DFT results

| Crystal | Case | Method | Effective coordination number of Be | Mean bond length of beryllium atoms [Å] | Effective coordination number of Mg | Mean bond length of magnesium atoms [Å] | Effective coordination number of O | Mean bond length of oxygen atoms [Å] |
|---|---|---|---|---|---|---|---|---|
| zinc blende BeO with Mg on 33.3% of the cation sites | stress-free, one quasi-random Be32Mg16O48 cell | r²SCAN+rVV10 | 3.9 | 1.674 | 4.0 | 1.919 | 3.5 | 1.714 |